Compound  Symmetry  Theory  Result
orthorhombic Ca2 Ni7 P4  Pmn21  DFT (r2SCAN)  interband ε2 (3 eV) 8.8; interband ε2 (5 eV) 6.3
cubic As1 Au1 Sr2  Fm-3m  r2SCAN+rVV10  distance to the next valence band 1.00 eV
Sc3Hf4Zr2  P-1  DFT (r2SCAN)  states at the Fermi level 0.80 per eV per atom
ZnIn2Ga  P4/mmm  DFT (r2SCAN)  interband ε2 (3 eV) 3.9; interband ε2 (5 eV) 0.82
B2 RuGa  Pm-3m  DFT (r2SCAN)  states at the Fermi level 0.88 per eV per atom
triclinic F1 Mg1 Mn5 O9  P1  r2SCAN+U  elastic constant (C24) 8.3 GPa; elastic constant (C25) 0.3 GPa; elastic constant (C26) 2.5 GPa; elastic constant (C34) 46.4 GPa; elastic constant (C35) 7.7 GPa; elastic constant (C36) 2.5 GPa
monoclinic As4 Cr3 Ni1  P2/m  DFT (r2SCAN)  formation energy -0.34 eV/atom
orthorhombic Ge1 In1 Sr1  Pnma  DFT (r2SCAN)  permittivity at 633 nm (ε1) 7.2; permittivity at 633 nm (ε2) 21
Ag3TaI2F6  C2/m  hybrid DFT (HSE06)  theoretical band gap 3.52 eV
tetragonal ordered Ba0.5Sr0.5RhSi  P4mm  r2SCAN+rVV10  absorption of a small sphere in water (400 to 700 nm) 23 μm²/μm³; absorption of a small sphere in water (700 to 1350 nm) 7.8 μm²/μm³
orthorhombic Ca3 Cu2 Si4 Zn2  Immm  DFT (r2SCAN)  volume 18.8 Å³/atom
hexagonal Al1 Ir1 Ti1  P-62m  DFT (r2SCAN)  resistivity times mean free path along worst axis 104 ×10⁻¹⁶ Ω m²
orthorhombic As1 Ba1 S3  Pna21  r2SCAN+rVV10  formation energy -1.08 eV/atom
tetragonal Cl4 Cu1 In1  I-4  r2SCAN+rVV10  electron mass (in the ab plane) 0.48 m_e; electron mass (along c) 0.52 m_e
monoclinic Nb6 Ta3 W1  P21/m  DFT (r2SCAN)  resistivity times mean free path along worst axis 8.00 ×10⁻¹⁶ Ω m²
cubic F6 In1 Ta1  Fm-3m  DFT (r2SCAN)  mean Bader basin volume (In) 31.6 Å³; mean Bader basin volume (Ta) 8.7 Å³; mean Bader basin volume (F) 17.3 Å³
monoclinic Ba2 S4 Sr1 Y1  P2/m  r2SCAN+rVV10  volume 27.5 Å³/atom
hexagonal Nb1 V2  P63/mmc  DFT (r2SCAN)  absorption of a small sphere in water (400 to 700 nm) 9.6 μm²/μm³; absorption of a small sphere in water (700 to 1350 nm) 2.9 μm²/μm³
monoclinic Eu5 Pd2  C2/c  DFT (r2SCAN)  plasma frequency 1.65 eV; rms Fermi velocity 2.05 ×10⁵ m/s; resistivity times mean free path 42.4 ×10⁻¹⁶ Ω m²; lowest plasma frequency 1.46 eV; highest plasma frequency 1.79 eV; resistivity times mean free path along best axis 35.7 ×10⁻¹⁶ Ω m²
C14H18N4Se2  P-1  r2SCAN+rVV10  nearest neighbours (C–H) 1.08 Å; nearest neighbours (C–N) 1.33 Å; nearest neighbours (C–Se) 1.93 Å
triclinic Cl4 Cs1 Hg2 In1  P1  r2SCAN+rVV10  electron effective mass 1.20 m_e
cubic B1 Ni6 Sr2  Fm-3m  DFT (r2SCAN)  mean Bader basin volume (Sr) 14.7 Å³; mean Bader basin volume (Ni) 14.4 Å³; mean Bader basin volume (B) 9.3 Å³
NaAg2OsCl8  P2/m  hybrid DFT (HSE06)  theoretical band gap 0.00 eV
MgAl2Si6O16  P1  DFT (r2SCAN)  electron density of states mass 0.55 m_e; effective density of conduction states at 300 K 1e+19 per cm³; distance to the next conduction band 2.05 eV; hole mass 22 m_e; hole density of states mass 16 m_e; effective density of valence states at 300 K 1.7e+21 per cm³
orthorhombic Ag1 Ba1 S2 Se1 Y1  Cmcm  r2SCAN+rVV10  quadrupole coupling size (S) 8.38 MHz; highest NQR line (S) 4.25 MHz
monoclinic Au6 Cu2 Pd1  C2/m  DFT (r2SCAN)  electrons per atom (filled shells, Pd 4d) 9.5; band centre from the Fermi level (filled shells, Pd 4d) -2.23 eV; electrons per atom (filled shells, Cu 3d) 9.8; band centre from the Fermi level (filled shells, Cu 3d) -2.41 eV; electrons per atom (filled shells, Au 5d) 9.8; band centre from the Fermi level (filled shells, Au 5d) -4.44 eV
triclinic H4 Hg1 Se1  P-1  r2SCAN+rVV10  states at Fermi level with spin-orbit coupling 0.09 per eV per atom
triclinic Li7 O6 Pa1  P1  DFT (r2SCAN)  hole mass (at 14° from [11−1]) 1.1 m_e; hole mass (at 18° from [1−1−1]) 6.1 m_e; hole mass (at 25° from [1−11]) 6.9 m_e
tetragonal ordered LaIr2Ge1.5Si0.5  P-4m2  DFT (r2SCAN)  volume 18.5 Å³/atom
K2CrOF5  Cmcm  r2SCAN+U  bulk over shear modulus 2.24; longitudinal sound speed 3.51 km/s; transverse sound speed 1.86 km/s; mean sound speed 2.08 km/s; Debye temperature 251 K; minimum lattice thermal conductivity 0.66 W/(m K)
Tl2Np2ZrSe6  C2/m  r2SCAN+rVV10  magnetic moment 0.73 μB/atom
orthorhombic C4H24B2MgN4  P21212  hybrid DFT (HSE06)  theoretical least direct gap 7.66 eV; theoretical band gap with spin-orbit coupling 7.60 eV